Simulation summary

1. β-Si3N4(0001) with NH2 and NH coverages of 6.0 and 6.0 nm⁻², band of the symmetric N-H stretch of weakly hydrogen-bonded NH2 bonded to Si (4 modes per cell) at the reacting site before the step N-MoF5* + N2H4 → N-MoF4(NHNH2)* + HF (earlier: MoF6 binds at N-H and loses F as HF; one surface proton had also moved), computational cell 1.5 nm² in area: r2SCAN+rVV10 average bond length for the stretching mode 1.012 angstrom, Cartesian interatomic force constant along the bond 41.8 eV/Å², hydrogen-bond length from H to F or N 2.40 Å
2. clean Si(001)-(2×1) surface, band of the Si-P stretch of PH2 bonded to Si (mixed with the skeletal bend at Si bonded to C, P and two Si; skeletal bend at CH bonded to three Si; one mode per cell) at the reacting site after the step PH3(g) → PH2* + H* (at the two atoms of one dimer (bare Si and bare C)), computational cell 2.4 nm² in area: r2SCAN+rVV10 (remark: the product may have lower forms) average bond length for the stretching mode 2.266 angstrom, Cartesian interatomic force constant along the bond 9.6 eV/Å²
3. (2×1)-reconstructed Ge(100) surface with each dimer atom capped by a single H, band of the C-H stretch of CH2 bonded to C and N (mixed with the symmetric C-H stretch of CH3 bonded to N; antisymmetric C-H stretch of CH2 bonded to C and N; the lower in wavenumber of 2 such; one mode per cell) at the reacting site after the step Ge-H* + Hf(NEtMe)4 → Ge-Hf(NEtMe)3* + HNEtMe, computational cell 1.3 nm² in area: r2SCAN+rVV10 (remark: the product may have lower forms) average bond length for the stretching mode 1.102 angstrom, Cartesian interatomic force constant along the bond 27.3 eV/Å², relative weight of the specified vibration in the band 59 %
4. clean Si0.5Ge0.5(001)-2×1, band of the antisymmetric As-H stretch of AsH2 bonded to Si (one mode per cell) at the reacting site after the step AsH3(g) → AsH2* + H* (at the two atoms of one dimer (bare Si and bare Si)), 2.5 nm² cell: GGA-PBEsol (remark: the product may have lower forms) average bond length for the stretching mode 1.536 angstrom
5. AlN(10-10) with 1 ML NH2 atop surface Al and 1 ML H atop surface N (one per site), band of the symmetric C-H stretch of CH3 bonded to N (5 modes per cell) at the reacting site after the step N-H* + Hf(NMe2)4 → N-Hf(NMe2)3* + HNMe2, computational cell 0.9 nm² in area: rev-vdW-DF2 (remark: the product may have lower forms) average bond length for the stretching mode 1.114 angstrom
6. hydroxylated m-HfO2(-111) surface (OH coverage: 2.3 nm⁻² terminal, 2.3 nm⁻² bridging), band of the O-H stretch of hydrogen-bonded OH bonded to two Hf (the higher in wavenumber of 2 such; one mode per cell) at the reacting site after the step O-H* + HfI4 → O-HfI3* + HI, computational cell 1.3 nm² in area: rev-vdW-DF2 (remark: the product may have lower forms) average bond length for the stretching mode 0.989 angstrom
7. amorphous SiO2 with a surface OH density of 4.1 nm⁻², band of the Si-O stretch of OH bonded to Si (mixed with the bend of OH bonded to Si; one mode per cell) at the reacting site after the step O-H* + Si(nPr)Cl3 → O-Si(nPr)Cl2* + HCl, computational cell 1.5 nm² in area: rev-vdW-DF2 (remark: one small patch, and a learned potential made the glass; the product may have lower forms) average bond length for the stretching mode 1.641 angstrom
8. hydroxylated wurtzite ZnO(10-10) surface with 3.0 terminal OH, 3.0 bridging OH and 3.0 adsorbed H2O per nm², band of the antisymmetric O-H stretch of hydrogen-bonded OH2 bonded to Zn (4 modes per cell), computational cell 1.3 nm² in area: GGA-PBEsol average bond length for the stretching mode 1.029 angstrom
9. bare Ru(0001), band of the symmetric Ru-F stretch of F bonded to three Ru (one mode per cell) at the reacting site before the step F* + H* → HF (earlier: HF dissociates at a bond to H), 1.0 nm² cell: rev-vdW-DF2 average bond length for the stretching mode 2.261 angstrom
10. OH-terminated α-Al2O3(0001) with 15.3 bridging OH nm⁻², band of the antisymmetric Al-O stretch of OH bonded to two Al (mixed with the skeletal bend at Al bonded to six O; bend of OH bonded to two Al; one mode per cell) at the reacting site after the step O-H* + O-HfCl3* → (O)2HfCl2* + HCl (earlier: HfCl4 binds at O-H and loses Cl as HCl), computational cell 1.4 nm² in area: r2SCAN+rVV10 (remark: the product may have lower forms) average bond length for the stretching mode 1.831 angstrom, Cartesian interatomic force constant along the bond 9.5 eV/Å²